| compound | system | theory | remark | result |
|---|---|---|---|---|
| otherwise clean GaN(10-10), with one Al atom in the nearest like top site that isn't bonded to the site | reaction H* + H* → H2(g) (recombinative desorption) at two bonded surface atoms (Ga-H and N-H), surface cell area 1.32 nm² | transition-state theory on RPBE//r2SCAN+rVV10 | r2SCAN+rVV10 missed its lab check on barriers | log10 of the rate coefficient for crossing the barrier, in s⁻¹, at 700 °C 1.6; log10 of the rate coefficient for crossing the barrier, in s⁻¹, at 900 °C 3.6; log10 of the rate coefficient for crossing the barrier, in s⁻¹, at 1100 °C 5.1 |
| bare a-InGaZnO4 | reaction NH3 → NH2* + H* (dissociative adsorption), 1.16 nm² surface cell | transition-state theory on rev-vdW-DF2//r2SCAN+rVV10 | r2SCAN+rVV10 missed its lab check on barriers; one patch of a glass that a learned potential made | log10(k/s⁻¹) from the adsorbed state at 100 °C 1.6; log10(k/s⁻¹) from the adsorbed state at 200 °C 3.9; log10(k/s⁻¹) from the adsorbed state at 300 °C 5.4; log10(k/s⁻¹) from the adsorbed state at 400 °C 6.5 |
| Si(111) covered by 1 ML H (one per top Si atom) | etch step (*Si)3SiH + HF(g) + H2O(g) → (*Si)2SiHF + *SiH + H2O(g) (HF breaking the Si-Si back bond, with H2O as the proton's relay), surface unit cell of 1.15 nm² | transition-state theory on rev-vdW-DF2//r2SCAN+rVV10 | r2SCAN+rVV10 missed its lab check on barriers | log10(k/s⁻¹) from the adsorbed state at 25 °C -20.1; log10(k/s⁻¹) from the adsorbed state at 250 °C -6.9; log10(k/s⁻¹) from the adsorbed state at 600 °C 0.1 |
| β-Si3N4(0001) with 6.0 NH2 and 6.0 NH per nm² | reaction N-InMe2* + NH3 + NH3 → N-InMe(NH2)* + CH4 + NH3 (co-reactant's ligand exchange; following N-H* + InMe3 → N-InMe2* + CH4; the grafted In is bonded to one N and two NH2 of the surface), 1.50 nm² cell | transition-state theory on r2SCAN+rVV10 | this method missed its lab check on barriers | log10(k/s⁻¹) from the adsorbed state at 100 °C -3.1; log10(k/s⁻¹) from the adsorbed state at 200 °C 0.3; log10(k/s⁻¹) from the adsorbed state at 300 °C 2.5; log10(k/s⁻¹) from the adsorbed state at 400 °C 4.1 |
| wurtzite-phase ZnO(0001) ALD starting surface with 5.6 bridging hydroxyls (OH) per nm² | reaction O-H* + WF6 → O-WF5* + HF (first ligand exchange), surface cell area 1.08 nm² | transition-state theory on RPBE//r2SCAN+rVV10 | r2SCAN+rVV10 missed its lab check on barriers; a higher saddle may lie on the way; a more strongly bound state lies off this path; other bonds change too; the polar slab has an unscreened field | log10(k/s⁻¹) from the adsorbed state at 100 °C -10.3; log10(k/s⁻¹) from the adsorbed state at 200 °C -5.7; log10(k/s⁻¹) from the adsorbed state at 300 °C -2.6; log10(k/s⁻¹) from the adsorbed state at 400 °C -0.5 |
| otherwise H-covered 4H-SiC(0001) with bilayer steps | reaction SiH3* + H* → SiH2* + H2(g) (elimination from an adsorbed fragment; the group's H leaves with the other site's H, and its Si atom bonds to that site) at an atom of a step's edge and the lower terrace's nearest (C-SiH3 and Si-H), 2.62 nm² cell | transition-state theory on ωB97M-V//r2SCAN+rVV10 | not checked against measurements; a lower path may exist | log10 of the rate constant in s⁻¹ from the start of the path at 1100 °C 1.3; log10 of the rate constant in s⁻¹ from the start of the path at 1350 °C 3.1; log10 of the rate constant in s⁻¹ from the start of the path at 1600 °C 4.4 |
| Ge(001)-(2×1) with its surface layer replaced by Si, otherwise H-covered | reaction Cl* + H* → HCl(g) (recombinative desorption; both atoms leave one Si atom) with both atoms from the first of two neighbouring top atoms that aren't dimerised (SiH-Cl and SiH-H), surface cell area 2.56 nm² | transition-state theory on HSE06-D3(BJ)//r2SCAN+rVV10 with a ωB97M-V cluster correction | r2SCAN+rVV10 missed its lab check on barriers | log10 of the rate coefficient for crossing the barrier, in s⁻¹, at 300 °C -11.0; log10 of the rate coefficient for crossing the barrier, in s⁻¹, at 400 °C -7.3; log10 of the rate coefficient for crossing the barrier, in s⁻¹, at 500 °C -4.6 |
| Ge(110) surface with its remaining dangling bonds terminated by H | reaction BH3(g) → BH2* + H* (dissociative adsorption) at two bonded surface atoms (bare Ge and bare Ge), surface cell area 1.36 nm² | transition-state theory on RPBE//r2SCAN+rVV10 | r2SCAN+rVV10 missed its lab check on barriers | log10 of the rate constant in s⁻¹ from the start of the path at 300 °C 9.4; log10 of the rate constant in s⁻¹ from the start of the path at 400 °C 9.8; log10 of the rate constant in s⁻¹ from the start of the path at 500 °C 10.1 |
| otherwise H-covered Si(001)-2×1 | reaction SiHCl3(g) → SiHCl2* + Cl* (dissociative adsorption; SiHCl2 goes to the Sn atom and Cl to the Si atom) at the two atoms of one dimer (bare Si and bare Sn), 2.36 nm² cell | transition-state theory on HSE06-D3(BJ)//r2SCAN+rVV10 | r2SCAN+rVV10 missed its lab check on barriers | log10(k/s⁻¹) from the adsorbed state at 800 °C 9.5; log10(k/s⁻¹) from the adsorbed state at 1000 °C 9.8 |
| hydroxylated monoclinic HfO2(-111) surface with terminal and bridging OH densities of 2.3 and 2.3 nm⁻², respectively | reaction O-H* + O-HfI3* → (O)2HfI2* + HI (later ligand exchange; following O-H* + HfI4 → O-HfI3* + HI; the grafted Hf is bonded to two O and one OH of the surface), surface cell area 1.31 nm² | transition-state theory on RPBE//r2SCAN+rVV10 | r2SCAN+rVV10 missed its lab check on barriers; the products lie above the transition state | log10 of the rate coefficient for crossing the barrier, in s⁻¹, at 100 °C 0.6; log10 of the rate coefficient for crossing the barrier, in s⁻¹, at 200 °C 3.3; log10 of the rate coefficient for crossing the barrier, in s⁻¹, at 300 °C 5.0; log10 of the rate coefficient for crossing the barrier, in s⁻¹, at 400 °C 6.3 |
| hydroxylated monoclinic ZrO2(-111), with 4.5 bridging OH per nm² | reaction O-Zr(NMe2)3* + H2O → O-Zr(NMe2)2(OH)* + HNMe2 (co-reactant's ligand exchange; following O-H* + Zr(NMe2)4 → O-Zr(NMe2)3* + HNMe2; the grafted Zr is bonded to two O of the surface), 1.33 nm² cell | transition-state theory on RPBE//r2SCAN+rVV10 | r2SCAN+rVV10 missed its lab check on barriers; a higher saddle may lie on the way; the barrier may be largely the molecule's release from another site | log10(k/s⁻¹) from the adsorbed state at 400 °C 5.1 |
| α-cristobalite SiO2(101) terminated by 4.9 non-geminal single silanol groups per nm² | reaction Mg-O-H* + Hf(NMe2)4 → Mg-O-Hf(NMe2)3* + HNMe2 (next cycle's ligand exchange; following O-H* + MgCp2 → O-Mg(C5H5)* + CpH and then O-Mg(C5H5)* + H2O → O-Mg(OH)* + CpH; the grafted Mg is bonded to two O and one OH of the surface), surface cell area 1.63 nm² | transition-state theory on r2SCAN+rVV10 | this method missed its lab check on barriers; a barrierless path may exist; a lower path may exist; other bonds change too; the products lie above the transition state; the reference surface relaxed to a lower form | log10(k/s⁻¹) from the adsorbed state at 100 °C 3.8; log10(k/s⁻¹) from the adsorbed state at 200 °C 5.7; log10(k/s⁻¹) from the adsorbed state at 300 °C 6.9; log10(k/s⁻¹) from the adsorbed state at 400 °C 7.7 |